Computed values

At the hybrid DFT (HSE06) level, a Ga vacancy near the Al₂O₃/As-terminated In₀.₅Ga₀.₅As(001) interface (2.4 Å into the In0.5Ga0.5As from interface 2, the lower As-terminated (001) face of In0.5Ga0.5As against Al2O3, at a site bonded to 4 As) (remark: one site in one model; one charge is only metastable; not converged with the cell's size; this method missed its lab check) shows an energy of the -2/-3 transition level relative to the valence-band edge of In₀.₅Ga₀.₅As of 0.74 eV, an energy from the -2/-3 defect transition level up to the In₀.₅Ga₀.₅As CBM of -0.22 eV, an ε(-2/-3) − E_VBM, a-Al₂O₃ of 4.32 eV and a (-2/-3) charge transition level below the CBM of amorphous Al₂O₃ of 1.11 eV.
According to hybrid DFT (HSE06), As_Ga near the interface of pseudomorphic In₀.₅Ga₀.₅As on InP(001) (2.3 Å into the In0.5Ga0.5As from interface 1, at a site bonded to 4 As) (remark: one site in one model; this method missed its lab check) has an energy of the +2/+1 transition level relative to the valence-band edge of In₀.₅Ga₀.₅As of 0.17 eV, an energy from the +2/+1 defect transition level up to the In₀.₅Ga₀.₅As CBM of 0.35 eV, an energy of the +2/+1 transition level relative to the valence-band edge of InP of 0.63 eV, an energy from the +2/+1 defect transition level up to the InP CBM of 0.69 eV, an energy of the +1/0 transition level relative to the valence-band edge of In₀.₅Ga₀.₅As of 0.46 eV and an energy from the +1/0 defect transition level up to the In₀.₅Ga₀.₅As CBM of 0.05 eV.